TlLuPo₂ (R3̄m), (112̄0) surface plane, 4.4 Å thick film
functional: WC
remark: doubtful: it includes the strain energy of another functional's geometry
surface energy: 0.4 J/m2

AgV₃S₆ (R3̄), (112̄0) surface plane, 5.5 Å thick film
functional: DFT-PBEsol
remark: doubtful: the reference from which the result counts may be unsound
surface energy: 0.5 J/m2

AlRu₃Ta₄ (P4/mmm), (1 1 0) surface plane, 4.2 Å thick film
functional: DFT-HSE06
remark: doubtful: it includes the strain energy of another functional's geometry
surface energy: 2.3 J/m2

tantalum diarsenide (TaAs₂) (C2/m), (0 1 0) surface plane, 10.1 Å thick film
functional: r2SCAN+SOC
remark: doubtful: it includes the strain energy of another functional's geometry
surface energy: 1.8 J/m2

V3Ru3Ga2 (R3m), (11-20) surface, 4.2 Å film
functional: DFT-r2SCAN
surface energy: 2.3 J/m2

Cu₇Ag₂ (Immm), (1 1 0) surface plane, 8.4 Å thick film
functional: r2SCAN-L
remark: doubtful: it includes the strain energy of another functional's geometry
surface energy: 1.2 J/m2

InLa₃Mg₂ (P4/mmm), (1 1 0) surface plane, 8.3 Å thick film
functional: DFT-HSE06
remark: doubtful: it includes the strain energy of another functional's geometry
surface energy: 0.8 J/m2

NiScP (Pnma), (1 0 0) surface plane, 9.4 Å thick film
functional: DFT (LDA)
remark: doubtful: it includes the strain energy of another functional's geometry
surface energy: 2.4 J/m2

Y2VAsO8 (I-4m2), (100) surface, 7.1 Å film
functional: SevenNet-0+D3(BJ) (machine-learned potential)
surface energy: 0.7 J/m2

NiY₂As₂ (P6₃/mmc), (112̄0) surface plane, 8.1 Å thick film
functional: PET-OMat-S (machine-learned potential)
surface energy: 1.3 J/m2

Rh₃GeBi₂ (Cmc2₁), (1 0 0) surface plane, 11.6 Å thick film
functional: DFT-PBEsol
surface energy: 0.9 J/m2

Au₅Ta (P6̄2m), (101̄0) surface plane, 4.3 Å thick film
functional: DFT-HSE06
remark: doubtful: it includes the strain energy of another functional's geometry
surface energy: 1.4 J/m2

GaNi₂Y (R3̄m), (101̄0) surface plane, 11.8 Å thick film
functional: AM05
remark: doubtful: it includes the strain energy of another functional's geometry
surface energy: 1.8 J/m2

Ti5Ru3 (P4/mmm), (110) surface, 4.3 Å film
functional: DFT-r2SCAN
surface energy: 2.3 J/m2

CrRb₃H₆ (Fm3̄m), (1 1 0) surface plane, 12.3 Å thick film
functional: r2SCAN+rVV10
remark: doubtful: it includes the strain energy of another functional's geometry
surface energy: 0.4 J/m2

BaSbAs (P3m1), (11-20) surface, 12.0 Å film
functional: rev-vdW-DF2
remark: doubtful: it includes the strain energy of another functional's geometry
surface energy: 0.4 J/m2